Q: What does HSE06 give for the point defect C_O in wurtzite zinc(II) oxide (charge 0, spin 1, about C1 symmetry, nucleus: Zn with 3 O at 1.96 to 2.01 Å and 1 C at 2.01 Å, 2.01 Å from the atom with the most spin) (remark: the isotropic part lacks core polarization)?
A: The principal ⁶⁷Zn hyperfine value (smallest in size) is 17.2 MHz, the principal ⁶⁷Zn hyperfine value (middle in size) is 18.8 MHz and the principal ⁶⁷Zn hyperfine value (largest in size) is 32.7 MHz.